| Crystal | Space group | Case | Functional | Remark | Result |
|---|---|---|---|---|---|
| TiBr4(ads) on TiN(100) with N/Ti termination | - | - | rev-vdW-DF2 | this method missed its lab check on binding energies | G_ads (harmonic), 10 Pa, 200 °C -2.35 eV; G_ads (harmonic), 10 Pa, 300 °C -2.07 eV; G_ads (harmonic), 10 Pa, 400 °C -1.79 eV |
| bare (0001) face of ruthenium | - | (1-ethyl-1,4-cyclohexadiene)(ethylbenzene)ruthenium adsorbed on a full inhibitor layer of acetic acid (bound by AcOH → C2H3O2* + ½ H2; 7.6 per nm²), 1.57 nm² surface unit cell | rev-vdW-DF2//r2SCAN+rVV10 | not checked against measurements | molecular ΔE_ads (negative for binding) -0.45 eV |
| GaHfPt | P-62c, no. 190 | r2SCAN-optimized geometry | HSE06 | - | vF (Fermi-surface average) 3.04 ×10⁵ m/s |
| gas-phase reaction Zn(C2H5)Br → ZnBr + C2H5 | - | - | RPBE//PBE0-D3(BJ) | not checked against measurements | ΔH_rxn at 298 K 245.3 kJ/mol |
| the gas-phase dissociation PtF6 → PtF5 + F | - | - | ωB97M-V//ωB97X-D3(BJ) | not checked against measurements | bond dissociation energy (BDE) at 0 K 1.91 eV |
| gaseous Sn(dmamp) | - | name: (1-dimethylamino-2-methyl-2-propoxo)tin | ωB97M-V//ωB97X-D3(BJ) | - | energy change on structural relaxation of the cation after vertical ionization -0.16 eV |
| adsorbed SiH3CH2CHCH2 on Si-terminated NiSi2(111) | - | - | rev-vdW-DF2 | this method missed its lab check | surface binding energy of the adsorbate, Eb (negative if bound) -1.07 eV; formation energy taking CH4(g), SiH4(g) and H2(g) as reference states 1.97 eV |
| beta-N4Si3 | P6_3/m, no. 176 | boron–phosphorus defect pair (B_Si–P_Si), energetically preferred configuration in each charge state | DD-r2SCAN | its two charges lie on unlike sites or axes; not checked against measurements | trap level Et − Ev (+1/0) 0.87 eV; pressure derivative of the (+1/0) level position above the valence-band maximum -4 meV/GPa; d[EC − ε(+1/0)]/dP 18 meV/GPa |
| clean α-Al2O3(0001) surface | - | gain peak (mostly the rock of CH3 bonded to N; the higher in wavenumber of 2 such) in the infrared difference spectrum (after less before, reacting groups only, field normal to the surface, 20 cm-1 line width) of the step SiMe3(NMe2) → SiMe3* + NMe2*, 1.4 nm² supercell | r2SCAN+rVV10 | such values missed their lab check in r2SCAN+rVV10; the product may have lower forms | harmonic wavenumber 1274 1/cm |
| Ag2Sr3 | R-3, no. 148 | r2SCAN-optimized geometry | r2SCAN + Boltzmann transport with a constant relaxation time | this method missed its lab check on Hall coefficients for a constant mean free path | initial slope dρ_H/dB of the ordinary Hall resistivity for B ∥ a at 295 K (negative if electron-like) -4.74 ×10⁻¹⁰ m³/C; 295 K low-field ordinary Hall coefficient (B along c, electrons negative, holes positive) -2.60 ×10⁻¹⁰ m³/C; directional mean of the ordinary Hall coefficient for ωcτ ≪ 1 at 295 K (RH < 0 for electrons) -4.03 ×10⁻¹⁰ m³/C |
| gas-phase reaction Pt(CO)3(PF3) → Pt(CO)2(PF3) + CO | - | - | a collision-limit estimate on ωB97M-V//PBE0-D3(BJ) | not checked against measurements | log10(k∞,max/s⁻¹) at 200 °C 12.4 |
| gas-phase DEA channel FeF2(CO)3 + e⁻ → FeF2(CO)2⁻ + CO | - | - | B2GP-PLYP-D3(BJ)//ωB97X-D3(BJ) | not checked against measurements; a ground state's spin is unsure | thermochemical threshold at 0 K -1.36 eV |